[r2SCAN+rVV10 on rescaled r2SCAN geometries] tungsten silicide (space group I4/mmm), hydrogen trapped by the tungsten vacancy, H next to 1 Si (remark: not checked against measurements): binding energy of interstitial hydrogen to the vacancy excluding ZPE (positive for attraction) = 0.76 eV, trapping energy of interstitial hydrogen at the vacancy (positive if trapping is favourable, including r2SCAN zero-point energy) = 0.80 eV